Formula, Symmetry, Functional, Remark, Result
Zn2TiSb, "P4/mmm, No. 123", DFT (PBEsol), doubtful, average Fermi velocity 4.445 10⁵ m/s
ordered HfS0.5Se1.5, "Pm, No. 6", rev-vdW-DF2, -, effective mass of electrons 0.47 m₀